DFT results

ZnHg2S3 in Cc by DFT-r2SCAN -> directional harmonic mean hole mass ⟨1/m_h*⟩⁻¹ 0.202 m₀, 50th-percentile optical transition energy 4.498 eV